compound; symmetry; system; theory; result
Ti3V2N4; C2/m; (001) surface, 6.2 Å film; PET-OMAD-S (machine-learned potential); surface energy per unit area 2.20 J m-2
NiAgIn2; Imm2; (010) surface, 10.8 Å film; mBEEF; calculated electronic band gap 0.00 eV